Computed values

Calculations on BaAuSn in P63/mmc with r2SCAN yield a formation energy per atom of -0.8 eV per atom.
Calculations on Mg3Cd2O5 in R-3m with r2SCAN yield a formation energy per atom of -2.3 eV per atom.
With r2SCAN, we obtain for orthorhombic TiIr in Pmma a formation energy per atom of -0.9 eV per atom.
Calculations on tetragonal RbCuS in I4/mmm (I4/mmm symmetry prior to optimization) with r2SCAN+D4 yield a formation energy per atom of -0.8 eV per atom.